DFT results

* HfZrO4 in Pc, monoclinic, copper-for-hafnium substitution (CuHf), polar orthorhombic phase, Hf and Zr in alternate (001) planes, charge -2, spin 1/2, about C1 symmetry, nucleus: Zr with 7 O at 2.02 to 2.37 Å, 3.62 Å from the atom with the most spin: r²SCAN on HSE06 geometries (remark: not checked against measurements) quadrupole coupling eQVzz/h of ⁹¹Zr 26.6 MHz
* monoclinic ZrO2 in P2_1/c, monoclinic, carbon-for-oxygen substitution (CO), charge +3, spin 1/2, on the O site with 3 Zr at a mean 2.09 Å, about C1 symmetry, nucleus: Zr with 6 O at 2.06 to 2.21 Å and 1 C at 2.33 Å, 2.33 Å from the atom with the most spin: hybrid DFT (HSE06) quadrupole coupling eQVzz/h of ⁹¹Zr 39.3 MHz, field-gradient asymmetry η 0.19, net spin on the atom (in its Voronoi cell) 0.111 electrons, net s spin on the atom (in its PAW sphere) 0.010 electrons, net p spin on the atom (in its PAW sphere) 0.005 electrons, net d spin on the atom (in its PAW sphere) 0.074 electrons